- Ti2Cd [I4/mmm], r2SCAN structure: DFT (PBEsol) ballistic conductance per area (across the (001) plane) 0.283 ×10¹⁵ S/m², ballistic conductance per area (across the (100) plane) 0.439 ×10¹⁵ S/m², ballistic conductance per area (across the (110) plane) 0.468 ×10¹⁵ S/m², ballistic conductance per area (across the (101) plane) 0.436 ×10¹⁵ S/m², ballistic conductance per area (across the (111) plane) 0.468 ×10¹⁵ S/m²
- La$_3$Cu$_4$P$_4$O$_2$ [I4/mmm], r²SCAN geometry: DFT (PBEsol) ballistic conductance per area (across the (001) plane) 0.0657 ×10¹⁵ S/m², ballistic conductance per area (across the (100) plane) 0.297 ×10¹⁵ S/m², ballistic conductance per area (across the (110) plane) 0.263 ×10¹⁵ S/m², ballistic conductance per area (across the (101) plane) 0.295 ×10¹⁵ S/m², ballistic conductance per area (across the (111) plane) 0.262 ×10¹⁵ S/m²
- Hf$_2$CuSb$_3$ [P$\bar{4}$m2], r²SCAN geometry: r2SCAN meta-GGA ballistic conductance per area (across the (001) plane) 0.251 ×10¹⁵ S/m², ballistic conductance per area (across the (100) plane) 0.489 ×10¹⁵ S/m², ballistic conductance per area (across the (110) plane) 0.454 ×10¹⁵ S/m², ballistic conductance per area (across the (101) plane) 0.461 ×10¹⁵ S/m², ballistic conductance per area (across the (111) plane) 0.444 ×10¹⁵ S/m²
- YRh$_2$B$_2$C [I4/mmm], r²SCAN geometry: r2SCAN meta-GGA ballistic conductance per area (across the (001) plane) 0.511 ×10¹⁵ S/m², ballistic conductance per area (across the (100) plane) 0.574 ×10¹⁵ S/m², ballistic conductance per area (across the (110) plane) 0.593 ×10¹⁵ S/m², ballistic conductance per area (across the (101) plane) 0.563 ×10¹⁵ S/m², ballistic conductance per area (across the (111) plane) 0.584 ×10¹⁵ S/m²